Simulation summary

- diamond cubic Si in Fd-3m, interstitial Cd, net spin 1 μB at charge +1 and 0 μB at charge 0, in a metastable form at charge +1: r2SCAN (remark: one charge is never the lowest (negative U); one vibration describes it poorly; one charge would lose its carrier to a band; such barriers missed their lab check, and real ones can be far lower) classical capture barrier from the configuration-coordinate curves (hole capture at charge 0) 0.34 eV
- gas-phase DEA reaction BH2Br + e⁻ → BH2 + Br⁻: ωB97M-V//ωB97X-D3(BJ) (remark: not checked against measurements) thermochemical threshold energy at 0 K 1.31 eV
- Si-N cleavage reaction in silicon nitride wet etching by aqueous OH⁻ (model cluster Si(NH2)(OH)2-NH2), with 3 extra explicit water molecules and 1 M etchant, via an associative route: LC-ωPBE-D3(BJ)/SMD//B3LYP-D4 (remark: this method missed its lab check) Gibbs energy of the third intermediate relative to the separated reactants (adduct, 25 °C) 8.1 kJ/mol, Gibbs energy of the fourth transition state relative to the separated reactants (H transfer, 25 °C) 27.5 kJ/mol, Gibbs energy of the fourth intermediate relative to the separated reactants (adduct, 25 °C) 15.5 kJ/mol, Gibbs energy of the fifth intermediate relative to the separated reactants (adduct, 25 °C) 13.2 kJ/mol, Gibbs energy of the product complex relative to the separated reactants (25 °C) -43.5 kJ/mol
- NH3 + I → NH2 + HI reaction with all species adsorbed on Co(0001): optB88-vdW//rev-vdW-DF2 (remark: not checked against measurements) reaction energy (each species adsorbed separately) 2.01 eV